Computed values

DFT-r2SCAN predicts that Cr<sub>B</sub> in zinc-blende BP (F-43m) (charge +1, 2 unpaired electrons) has a distance from Cr to P (the 4 nearest P) of 2.20 Å and a stretching force constant between Cr and P (the 4 nearest P) of 14.4 eV/Å².